Simulation summary

CrNiC2O6 (R-3) | PET-OMat-S (machine-learned potential) | volume 10 Å³/atom